Calculated properties

solid Si6Cl12 (SMILES Cl[Si]1(Cl)[Si](Cl)(Cl)[Si](Cl)(Cl)[Si](Cl)(Cl)[Si](Cl)(Cl)[Si]1(Cl)Cl), molecular crystal, space group C2/c, 2 formula units per primitive cell by rev-vdW-DF2 → average Si–Cl bond length 2.061 angstrom, mean Si-Si bond length 2.363 Å, shortest Cl···Cl contact between neighboring molecules 3.47 angstrom, closest approach of chlorine and silicon atoms in different molecules 4.32 angstrom
solid C9H27ClSi4 (SMILES C[Si](C)(C)[Si](Cl)([Si](C)(C)C)[Si](C)(C)C), molecular crystal, space group Pa-3, 8 formula units per primitive cell by rev-vdW-DF2 → average Si–Cl bond length 2.159 angstrom, average Si–C bond length 1.888 angstrom, mean Si-Si bond length 2.365 Å, shortest H···H contact between neighboring molecules 2.28 angstrom, closest approach of carbon and hydrogen atoms in different molecules 2.91 angstrom, closest approach of chlorine and hydrogen atoms in different molecules 2.99 angstrom